Q: What does r²SCAN give for Ca₄AuSnN₂ in Amm2, orthorhombic?
A: The mean Bader charge on calcium atoms is 1.39 e, the mean Bader charge on gold atoms is -1.05 e, the mean Bader charge on tin atoms is -0.52 e and the mean Bader charge on nitrogen atoms is -2.00 e.

Q: What does r2SCAN+rVV10 give for Fr₂PtI₆ in Fm3̄m, cubic?
A: The mean Bader charge on francium atoms is 0.82 e, the mean Bader charge on platinum atoms is 0.16 e and the mean Bader charge on iodine atoms is -0.30 e.